DFT results

extra lanthanum atom in CH2-bridged organosilicate glass (SiCOH) with a CH2 bridge fraction of 0.25, q = +3, midgap Fermi level, mean over the most stable site in each supercell by HSE06 on r2SCAN geometries (remark: not checked against measurements; the glass is a bond-switching model) → solution energy (against a free La atom) -2.35 eV